Computed values

## LiHCl2 [Cm, No. 8]
optB86b-vdW results
net magnetic moment: 0.0 μB/atom

## Li3Co2(PO4)(P2O7) [P1, No. 1]
r2SCAN+U results
density: 3.20 g/cm³
energy above competing phases: 44 meV/atom

## K2BaSnTe4 [I-42m]
r2SCAN meta-GGA results
net magnetic moment: 0.0 μB/atom

## ruthenium molybdenum bromide (RuMoBr6) [Pmm2, No. 25]
r2SCAN+U+rVV10 results
formation energy: -0.6 eV/atom